HSE06 run on Sc2CF2 (space group P-3m1) finished: calculated smallest direct gap = 2.365 eV
PBE run on MnCoPtNi intermetallic (space group Pmmm) finished: density of states within about 0.2 eV of the Fermi level = 1.090 states/eV per atom, mean Fermi velocity = 2.582 10⁵ m/s, spin polarisation near the Fermi level = 32.93 %, largest spin moment on one atom = 2.918 μB
PBE run on Sr2ZrSnO6 (strontium zirconium tin oxide) (space group P4/m) finished: mean electron mass = 0.45 electron masses
PBE0 run on Ce2SnSiO8 (space group I-4m2), +1% biaxial strain in the (110) plane finished: calculated smallest direct gap = 3.655 eV
HSE03 run on PbZnTe2 (lead zinc telluride) (space group R3m) finished: calculated smallest direct gap = 1.742 eV
vdW-DF-cx run on Ba2FeTaO6 (barium iron tantalum oxide) (space group P4/mmm), -3% biaxial strain in the (001) plane (remark: not the ground state) finished: density of states within about 0.2 eV of the Fermi level = 0.216 states/eV per atom, spin polarisation near the Fermi level = -51.55 %, largest spin moment on one atom = 3.227 μB
rev-vdW-DF2 run on InGaSe2 (space group Cm) finished: shortest distance from Ga to another atom = 2.468 Å
PW91 run on TaCrN2 (tantalum chromium nitride) (space group Pmm2), on the lattice of TaWN2 finished: net moment = 0.21 μB per atom